Calculated properties

Formula  Symmetry  Case  Method  Mean lattice thermal conductivity in grains of 10 nm at 300 K by the Boltzmann equation in a learned potential, with one element's mass changed [W/(m K)]
LaScSe3  Pnma  temperature: 300, grain: 10, mass of: Sc, mass: 102.9  Boltzmann equation in PET-MAD, on a structure that the potential relaxed and DFT didn't, with Sc's mass set to 102.9  0.79
LaAlSe₃  Pnma  temperature: 300, grain: 10, mass of: Al, mass: 102.9  Boltzmann equation in PET-MAD, on a structure that the potential relaxed and DFT didn't, with Al's mass set to 102.9  0.81